First-principles data

SiGe in R-3m, +1.5% uniaxial strain along [0001] | GFN1-xTB (tight binding) | energy relative to the unstrained cell 1.917 meV/atom | uniaxial stress, positive in tension 1.722 GPa
Sr2HfRuO6 in No. 124, (001) biaxial strain, ε = +2.4% | MACE-MPA-0 (machine-learned potential) | energy relative to the unstrained cell 11.78 meV/atom | mean in-plane stress, positive in tension 5.751 GPa
GaN, (0001) biaxial strain, ε = +4.5% | Tersoff (force field) | energy relative to the unstrained cell 56.54 meV/atom | mean in-plane stress, positive in tension 16.75 GPa
AlInGa2S6 in No. 146, sheared by +1.8% between the [0001] and [1-100] axes | PET-OMat-S (machine-learned potential) | energy relative to the unstrained cell 0.246 meV/atom | shear stress 0.240 GPa